| compound | space group | case | method | result |
|---|---|---|---|---|
| ordered Ba2SeI0.5Br0.5 | P2/m, monoclinic | point defect Te_Se (site 2 of 2), 1 in 8 | HISS | DOS near E_F (about ±0.4 eV) 0.414 states/eV per atom |
| SnInMg14 | P4/mmm, tetragonal | neutral point defect Mg_i, 32-atom cell | mBEEF | DOS near E_F (about ±0.4 eV) 0.392 states/eV per atom |
| AlCoRuTa | F-43m, cubic | point defect Si_Al, 1 in 8 | vdW-DF2 | DOS near E_F (about ±0.4 eV) 0.595 states/eV per atom; spin polarisation of the electronic states near the Fermi level 40.85 %; net magnetic moment of the simulation cell (spin only) 8.818 Bohr magnetons; maximum local spin moment 0.887 Bohr magnetons |
| Ag7Au2 | P-62m, hexagonal | point defect Pt_Ag (11-fold site), 1 in 21 | r2SCAN | DOS near E_F (about ±0.4 eV) 0.274 states/eV per atom |